Calculated properties

Compound	Space group	System	Method	Remark	Result
HfSeH2	R3m, rhombohedral	(0001) plane strained biaxially by -2.25%	DD-r2SCANH	-	calculated band gap 0.98 eV
ScAlB2N4	Pm, monoclinic	-	DD-RSH-CAM	-	calculated smallest direct gap 4.211 eV
LaAu2AgAl2	P-3m1, trigonal	-	DFT (r2SCAN)	-	energy of formation -0.63 eV per atom
TiAl3-type TaPd3	-	-	DFT (r2SCAN)	-	lowest optical phonon at the zone centre (negative if imaginary) 123.3 cm⁻¹
CdSc2SiN4	I-42m, tetragonal	at 10 gigapascals	DFT (r2SCAN)	without LO-TO splitting	top optical phonon 838 cm⁻¹
hcp Zn	-	-	DFT (LDA)	-	resistivity times mean free path, ρλ (along c) 7.417 10⁻¹⁶ Ω m²
Be2CdZnTe4	I-4	-	r2SCAN+D4	-	mean electron mass 0.35 electron masses
ZrNiB4	Cmmm, orthorhombic	-	DFT-PBEsol	-	density of states within about 0.4 eV of the Fermi level 0.302 states/eV per atom; shear modulus (Hill average) 167.1 GPa; Young's modulus (Hill average) 411.3 GPa; Poisson's ratio (Hill average) 0.231; longitudinal speed of sound in a polycrystal 8.825 km/s; transverse speed of sound in a polycrystal 5.223 km/s